{"formula": "TiNb2C2 (titanium niobium carbide)", "sg": "No. 15", "case": "dilute Br solute", "xc": "DFT (r2SCAN)", "solution energy of Br on the C site [eV]": 3.29, "E_sol(Br_C) at the solubility limit [eV]": 5.03, "relaxation volume of Br on the C site [Å^3]": 11.7}